compound  space group  observed  theory  dω/dP of the highest-frequency phonon [cm-1/GPa]  Grüneisen parameter γi of the highest-wavenumber mode  minimum mode Grüneisen parameter γ_min (ω ≥ 50 cm-1)  bulk modulus B [GPa]
Al2Te5  C2/m  -  r2SCAN+rVV10  2.1  0.10  -0.2  18
Mo6Ni6C  Fd-3m  -  DFT-r2SCAN  3.4  1.66  1.6  281
LaLuO3  Pnma  -  DFT-r2SCAN  5.7  1.39  0.39  154
Sr₂Ni(SeO₃)₂Cl₂  P2₁/c  -  r2SCAN+U  5.7  0.39  0.36  58
ordered AlSb₀.₇₅As₀.₂₅  P4̄3m  -  r2SCAN+rVV10  5.3  0.90  -1.7  61
TlCdCl3  Pnma  -  r2SCAN+rVV10  6.2  0.75  0.5  30
potassium ethanedioate (K₂C₂O₄)  Pbam  -  DFT-r2SCAN  7.0  0.15  -0.3  35
ordered Sc₄.₅Al₁.₅N  P3̄m1  -  DFT-r2SCAN  8.5  1.60  0.51  92
CaAu₂  Imma  -  DFT-r2SCAN  5.6  2.01  1.6  72
Th3P4-type Nd₃Te₄  -  -  r2SCAN+rVV10  3.5  1.60  1.0  59
Mg₂ZnSe₂S  Cmc2₁  -  DFT-r2SCAN  10.5  1.79  -1.3  58
sillimanite (Al₂SiO₅)  -  bulk modulus = 170.8 GPa (sillimanite, 298 K, adiabatic, isotropic average)  DFT-r2SCAN  4.0  0.58  -1.24  169